Formula	System	Functional	Remark	Vertical emission energy for radiative electron capture at charge state +6 [eV]	Vertical hole photoionization energy of the defect in charge state +6 [eV]
alpha-Al2O3	C on the O site, N↑ − N↓ equivalent to 0 μB at q = +6 and 1 μB at q = +5, higher-lying local minimum at q = +6	HISS	it has rearranged away from the named sites; one charge is never the lowest (negative U); the same atoms are lower as another defect; an unsure charge correction; such values missed their lab check	5.16	4.29